Computed values

formula & symmetry & case & theory & result \\
\hline
Pt2Ag & P3 & Co substituting for Pt (site 1 of 4), 1 in 24 & r²SCAN & lattice constant a 5.589 Å; lattice constant c 6.963 Å; mean distance from the doped site to its 12 nearest neighbours 2.768 Å; change in volume per atom -0.530 % \\
PtSnNb2S8 & - & neutral S vacancy (site 1 of 8) in a sheet, 36-atom cell & optB88-vdW & density of states within about 0.4 eV of the Fermi level 0.329 states/eV per atom \\
InMg$_2$NaSe$_4$(1 0 0) slab & I-42m & film thickness 6.2 Å & HSE06 & ionization potential 5.99 eV \\
CoPdTi$_4$ & P4/mmm & - & HSE06 & density of states within about 0.2 eV of the Fermi level 0.511 states/eV per atom; spin polarisation near the Fermi level 6.72 %; largest spin moment on one atom 1.628 μB \\
La$_2$Ni$_3$Si$_2$(0 0 1) slab & C2/m & film thickness 11.9 Å & PBEsol & calculated band gap 0.00 eV \\
Y5SbBi4 & Immm & - & HSE06 & density of states within about 0.4 eV of the Fermi level 0.109 states/eV per atom \\
Sc2SnN & P63/mmc & - & PBEsol & formation energy -1.42 eV/atom \\
Al$_3$Ca$_3$Ge$_2$Pd & P-62m & - & PET-OMAD-S (machine-learned potential) & formation energy -0.68 eV/atom \\